Simulation summary

cubic BAs (space group F-43m), H on As's site, neutral, H relaxed off the site, 1e20 defects/cm³ by r²SCAN + T-matrix and Boltzmann transport (remark: this method missed its lab check) -> lattice thermal conductivity at 300 K with a boundary scattering length of 20 nm 15.9 W m⁻¹ K⁻¹, lattice thermal conductivity at 300 K with a boundary scattering length of 100 nm 33.7 W m⁻¹ K⁻¹, lattice thermal conductivity at 300 K with a boundary scattering length of 1000 nm 54.7 W m⁻¹ K⁻¹
2H-molybdenum disulfide, lithium interstitial (Li_i) by r²SCAN+rVV10 with HSE06 band edges + a hydrogenic model with r²SCAN's band mass (remark: a lower state may be missing) -> (+/0) thermodynamic transition level above the valence band edge 1.39 eV, (+/0) thermodynamic transition level below the conduction band edge 0.09 eV
gaseous C6F6, name: hexafluorobenzene by binary-encounter-Bethe (BEB) theory on Hartree-Fock orbitals with an ωB97M-V threshold (remark: not checked against measurements) -> 100 eV total electron ionisation (EI) cross-section 13.7 Å², 200 eV total electron ionisation (EI) cross-section 12.5 Å², 500 eV total electron ionisation (EI) cross-section 8.17 Å², 1000 eV total electron ionisation (EI) cross-section 5.19 Å²
zinc-blende aluminum arsenide, nickel interstitial (Ni_i), neutral by r²SCAN -> interatomic separation r(Ni-As) for the 3 As atoms closest to Ni 2.38 Å, Ni–As bond-stretching stiffness for each of the 3 As atoms closest to Ni 3.8 eV/Å², interatomic separation r(Ni-Al) for the 3 Al atoms closest to Ni 2.45 Å, Ni–Al bond-stretching stiffness for each of the 3 Al atoms closest to Ni 2.2 eV/Å²
gaseous RuMeF, name: fluoro(methyl)ruthenium by CCSD(T)//ωB97X-D3(BJ) (remark: not checked against measurements; spin-contaminated) -> vertical IE 9.48 eV
the gas-phase dissociative electron attachment e⁻ + SeCl(SH) → Se(SH) + Cl⁻ by ωB97M-V//ωB97X-D3(BJ) (remark: not checked against measurements) -> thermodynamic energy threshold E_thr at 0 K -1.20 eV
Co(s) (space group P63/mmc), etch reaction Co(s) + PF3(g) → Co(PF3)(g) by r²SCAN+rVV10 (remark: another spin state is close in energy) -> ΔE_overall per atom removed 3.70 eV
O interstitial in an amorphous Ga-Zn mixed oxide (Ga:Zn = 2:1 by moles of metal), charge -1, with O bonded to Ga at 1.88 Å, Ga at 1.96 Å, Zn at 2.08 Å by r²SCAN (remark: a learned potential made the glass; a lower form of another sort isn't counted; the holes would rather be in the valence band) -> Bader partial charge on that oxygen -1.03 e
O vacancy near the amorphous HfO2/amorphous InGaZn4O7 interface, 0.2 Å into the amorphous HfO2 from interface 1, total charge +2, reaction: H in the O vacancy + H on a nearby anion → the vacancy + H2 by r²SCAN + transition-state theory with a kT/h prefactor (remark: one path at one site in one model; not checked against measurements) -> lg(kf/s⁻¹), ZPE-corrected, at 125 °C 2.7, lg(kf/s⁻¹), ZPE-corrected, at 400 °C 7.1, log10(k_reverse [s⁻¹]) at 125 °C, incl. ZPE -1.4, log10(k_reverse [s⁻¹]) at 400 °C, incl. ZPE 4.7
gas-phase reaction PH2(OSiMe3) → PH2 + OSiMe3 by CCSD(T)//PBE0-D3(BJ) (remark: not checked against measurements) -> bond dissociation enthalpy at 298 K 387.5 kJ/mol
monoclinic zirconia, lanthanum dopant on a zirconium site (La_Zr) by r²SCAN -> number of singly occupied orbitals in the +1 charge state 0.0, number of singly occupied orbitals in the 0 charge state 1, number of singly occupied orbitals in the -1 charge state 0.0
gas-phase reaction Fe(CO)4(NMe3) → Fe(CO)3(NMe3) + CO by r²SCAN-D4//PBE0-D3(BJ) (remark: this method missed its lab check; a ground state's spin is unsure) -> bond dissociation enthalpy at 298 K 145.3 kJ/mol
the aqueous cleavage of the Si-O bond of Si(OH)2-O in the ring Si(OH)2O(SiH2O)4 (a cluster model of SiO2) by H3PO4, 3 further explicit waters, etchant at 1 mol/L, associative path by B3LYP-D4/C-PCM (remark: this method missed its lab check) -> Gibbs free energy increase at 25 °C between the two points that define the ωB97M-V barrier 61.8 kJ/mol
aqueous cleavage of the Si-Si bond of SiH-Si across the dimer of a nine-atom cage cut from Si(100) and capped with H (a cluster model of silicon) by F⁻, 3 further explicit waters, etchant at 1 mol/L, an alternative to the lowest path found, associative path by r²SCAN-D4/SMD//B3LYP-D4 (remark: this method missed its lab check; rough, as a constrained structure stands in for a saddle) -> ΔG‡ at 25 °C (maximum rise in G from the reactants or any prior minimum) 76.6 kJ/mol
In-Zn-O in the amorphous phase (In:Zn at. ratio 2:1), H atom (of a hydroxyl; nearest O at 0.982 and 1.80 Å; its O has Zn at 2.02 Å (which has 4 O), Zn at 2.13 Å (5 O), In at 2.24 Å (6 O)) at interstitial H (charge +1; as a hydroxyl; nearest metals Zn at 2.3 Å, In at 2.6 Å, In at 2.6 Å, Zn at 2.6 Å and In at 2.9 Å) by HSE06 on r²SCAN geometries (remark: such values missed their lab check, which had only other elements; a learned potential made the glass) -> ²H quadrupolar coupling constant (C_Q) 0.243 MHz, quadrupolar asymmetry parameter ηQ 0.04
P_ad on the Al/Ni-terminated (110) facet of NiAl by optB88-vdW//rev-vdW-DF2 (remark: the same calculation in rev-vdW-DF2 missed its lab check) -> E_form using PH3 gas and H2 gas as references -1.02 eV